Task: estimate the PBEsol result for A15 GaV₃ in Pm-3n (remark: doubtful).
Answer: density of states within about 0.4 eV of the Fermi energy 1.491 states/eV per atom and spin polarization P close to the Fermi level -4.20 %